Within r2SCAN meta-GGA, the Ca-Al-Sn compound Ca4Al3Sn in Pmm2 is found to have a shortest Al–Al distance of 2.63 angstrom, a minimum Al–Sn interatomic distance of 2.76 angstrom, a minimum Ca–Al interatomic distance of 3.26 angstrom and a minimum Ca–Sn interatomic distance of 3.28 angstrom.
Within r2SCAN meta-GGA, IrO2F in Cc is found to have a minimum Ir–O interatomic distance of 1.84 angstrom and a minimum Ir–F interatomic distance of 2.05 angstrom.
the Mg-In-Bi compound MgInBi in F-43m was studied in r2SCAN+rVV10, where its minimum Mg–Bi interatomic distance equals 3.04 angstrom and its minimum Mg–In interatomic distance equals 3.04 angstrom.
Within r2SCAN meta-GGA, the Mg-Ni-Rh-In compound MgNiRh4In2 in P4/mmm is found to have a minimum Ni–Rh interatomic distance of 2.66 angstrom, a minimum Rh–In interatomic distance of 2.66 angstrom and a minimum Mg–Rh interatomic distance of 2.73 angstrom.